Simulation summary

When ordered Al₀.₂₅In₀.₇₅P₀.₅As₀.₂₅Sb₀.₂₅ (space group Pmm2, no. 25) is calculated with DFT-PBEsol, the K_0 is 60 GPa. When Nb₄NiSn (space group P4/mcc, no. 124) is calculated with SevenNet-0 (machine-learned potential), the K_0 is 171 GPa. When Ta2NbCN2 (space group Amm2) is calculated with PET-MAD-S 1.6 (machine-learned potential), the K_0 is 271 GPa. We ran PBEsol+U on ordered Ba₀.₅Sr₀.₅Zr₀.₅Ti₀.₅O₃ (space group F4̄3m, no. 216) and found that its K_0 is 173 GPa. We ran DFT-PBEsol on NbMoN₂ (space group Pmm2, no. 25) and found that its K_0 is 358 GPa. We ran DFT-PBEsol on NiAuIn₂ (space group C2/m, no. 12) and found that its K_0 is 107 GPa. We ran MACE-MPA-0 (machine-learned potential) on Cd₂MgZn₃O₆ (space group Cm, no. 8) and found that its K_0 is 107 GPa. We ran MACE-MPA-0 (machine-learned potential) on ordered In₀.₅Ga₀.₅P₀.₂₅As₀.₅Sb₀.₂₅ (space group Pm, no. 6) and found that its K_0 is 53 GPa.